DFT results

crystal & case & method & remark & result \\
\hline
[InCl$_{6}$]3- (solvent: water) & singlet octahedral complex & ωB97M-V/SMD//B3LYP-D4 with no outer waters & - & WBI_min(In–Cl) 0.49; highest indium–chlorine Wiberg bond order 0.50 \\
otherwise adsorbate-free Ge(001)-(2×1) & reaction SiH2* → SiH* + H* (decomposition of an adsorbed fragment; the group's H moves to a surface Ge atom that is two bonds from its site) bridging the two atoms of one dimer (Ge and Ge), cell cross-section 2.56 nm² parallel to the surface & r²SCAN+rVV10 & this method missed its lab check on barriers & E$_{act}$ 1.35 eV; E$_{a}$,rev 1.04 eV \\
gaseous PH2(OEt) & name: ethoxyphosphine & B2GP-PLYP-D3(BJ)//ωB97X-D3(BJ) & not checked against measurements & ionisation energy (vertical) 9.79 eV; adiabatic ionization energy (AIE) 8.62 eV \\
Σ31 (7-32)[11-2] symmetric tilt grain boundary in bcc W & - & RPBE & not checked against measurements & ideal work of separation 4.53 J m⁻² \\
NH(a) → H(a) + N(a) on the Ru(0001) surface with a preadsorbed NH layer of areal density 5.9 nm⁻² & 1.02 nm² of surface per periodic cell & optB88-vdW//rev-vdW-DF2 & the same calculation in rev-vdW-DF2 missed its lab check on clean surfaces' barriers & activation energy from the adsorbed reactant 1.26 eV; E$_{a}$,rev (from separately adsorbed products) 1.32 eV; change in transition-state energy from the clean surface, with both energies relative to the gas 0.60 eV \\
gas-phase electron–SnHBr$_{3}$ collision process yielding the SnBr$_{3}$⁺ fragment ion, a neutral H atom and 2 free electrons & - & ωB97M-V//ωB97X-D3(BJ) & not checked against measurements & thermochemical threshold at 0 K 11.08 eV \\
reaction Ni(CH2CHCH2)(Cp)* → Ni(CH2CCH2)(Cp)* + H* on Si-terminated NiSi2(111) & - & optB88-vdW//rev-vdW-DF2 & the same calculation in rev-vdW-DF2 missed its lab check; only an estimate, as no saddle converged & activation energy from the adsorbed reactant 1.04 eV; E$_{TS}$ − E(gas-phase reactant) -0.80 eV \\
wet-etch step in which HF in water breaks the Si-Sn bond of the SiGeSn cluster model SiH$_{2}$(OH)-SnH$_{3}$ & 3 additional explicit water molecules, 1 M etchant, associative mechanism & LC-ωPBE-D3(BJ)/SMD//B3LYP-D4 & this method missed its lab check & Gibbs energy ΔG of the post-reactive complex relative to the reactants at infinite separation (25 °C) -72.8 kJ/mol \\